Calculated properties

DFT (PBEsol) gives TiNbNi2Al4 [Pmm2] a Debye temperature ΘD from the average sound velocity of 419.4 K. hybrid DFT (HSE06) gives Ni3SbI3 [Pm] a computed VBM–CBM gap of 0.0 eV. hybrid DFT (HSE06) predicts that SnGeTe3 [P-31m] (biaxially strained by -1% in the (0001) plane) has an electronic density of states near the Fermi level (within about 0.2 eV) of 0.296 states/eV per atom. DFT (r2SCAN) predicts that MgTiO3 [P4mm] (same cell size and shape as MgHfO3) (remark: doubtful) has a mh* (harmonic average over directions) of 1.749 m0. DFT (r2SCAN) predicts that VCuAl [P4/nmm] (-1.5% biaxial strain parallel to (100), zero out-of-plane strain) has an electronic density of states near the Fermi level (within about 0.2 eV) of 0.496 states/eV per atom and a mean in-plane stress σ∥ (positive = tensile) of -5.467 GPa. DFT (r2SCAN) gives Cu3NbTe4 [I-42m] a cell volume per atom of 27 A^3/atom. PET-MAD-S 1.6 (machine-learned potential) gives Ti6RuCu [I4/mmm] an elastic tensor component C44 of 83.85 GPa, a Voigt-Reuss-Hill Poisson ratio ν_VRH of 0.303, a longitudinal acoustic velocity (polycrystalline average) of 5.548 km s⁻¹, an aggregate shear-wave velocity VS of 2.947 km s⁻¹ and a Debye temperature ΘD from the average sound velocity of 390.9 K. SevenNet-0 (machine-learned potential) predicts that Cd5HgO6 [C2/m] (+1.6% biaxial strain in the (001) plane, other dimensions held) has an elastic strain energy of 6.199 meV/atom and a mean in-plane stress σ∥ (positive = tensile) of 4.325 GPa. DFT (r2SCAN) gives Pb3Hg2SSe4 [R3m] a crystallographic density Dx of 8.587 g/cc, a ⟨dNN⟩ of 2.929 Å, a cell parameter a of 4.239 Å, a unit cell dimension c of 51.09 Å and a mean bond length between the Hg site and its 6 nearest neighbours of 2.895 Å. hybrid DFT (HSE06) gives Co6CuAg [Pmm2] (at 5 gigapascals) (remark: doubtful: the cells may be in different spin or electronic states, so their differences needn't come from the stated change) an electronic density of states near the Fermi level (within about 0.2 eV) of 0.277 states/eV per atom, a spin polarization P close to the Fermi level of -21.52 % and a highest spin moment of any atom of 2.153 μ_B. DFT (r2SCAN) predicts that VCo7 [P-6m2] (remark: doubtful) has a cell volume per atom of 11 A^3/atom. DFT (PBEsol) predicts that CsFeI2Br [C2/m] (120° spin spiral) has a net magnetic moment μ of 0.0 μB per atom. mBEEF gives RbPrSe2 [R-3m] (at 1.5 GPa) a net magnetic moment μ of 0.5 μB per atom. PET-OMat-S (machine-learned potential) predicts that CrIr3 [Pm-3m] (+1.5% uniaxial strain along [111], other dimensions held) has an elastic strain energy of 6.038 meV/atom and a uniaxial tensile stress (negative in compression) of 9.037 GPa. GW (G0W0@PBEsol) gives XeF4 [I4/m] (at 4 gigapascals) a computed smallest valence-to-conduction band gap at the same k-point of 6.742 eV. DFT (PBEsol) gives Li2NiBr5 [Cm] (biaxially strained by +0.8% in the (010) plane) a net magnetic moment μ of 0.0 μB per atom.